Simulation summary

At the MACE-MPA-0 (machine-learned potential) level, Al3 Au1 Hf3 Si2 (P6̄2m) shows a lowest zone-center optical phonon frequency (negative if imaginary) of 71.05 cm^-1.

At the evGW0@r2SCAN level, CGe2Si5 (I-42m) (+1.5% shear strain between [110] and [001]) shows a computed direct gap E_g,dir of 0.895 eV.

According to r2SCAN+rVV10, Au1 La1 Sb2 (P4/nmm) (constrained to the LaCoSb₂ lattice) has a DOS within ~0.2 eV of E_F of 0.328 states/eV per atom.

According to LAK, Ca1 Mo2 O4 (I4₁/amd) (+3.6% uniaxial deformation along [100], cell otherwise fixed) has a maximum local spin moment of 2.286 μ_B.

At the DFT-r2SCAN level, YScO3 (Imma) shows an E_f of -3.8 eV per atom.

At the DFT-PBEsol level, TiSn2 (I4/mcm) shows a volume of 22 A^3/atom.

At the DFT-HSE06 level, Ag1 As2 Ga3 S2 (P4̄m2) (constrained to the AgGa₃As₂Se₂ lattice) shows a computed energy band gap of 0.9 eV.

According to HISS, gadolinium vanadate (P4/nbm) ([110] axis strained uniaxially by -3%) has a maximum local spin moment of 6.949 μ_B, an E_strained − E_unstrained of 5.482 meV atom⁻¹ and a stress along the uniaxial loading direction (positive for tension) of -4.934 GPa.

According to MACE-MPA-0 (machine-learned potential), Zr4CdGa (I422) (+1% uniaxial strain along [110]) has a volume of 22 A^3/atom.

At the MACE-MPA-0 (machine-learned potential) level, BaSrTe2 (R3m) shows a bulk modulus K of 31 GPa.

At the DFT-HSE06 level, Al5 Ir3 (P2/m) (constrained to the Ag₃Al₅ lattice) shows a DOS within ~0.2 eV of E_F of 0.420 states/eV per atom.

According to DFT-PBEsol, Hg5Se2Te3 (R3m) has a volume of 32 A^3/atom.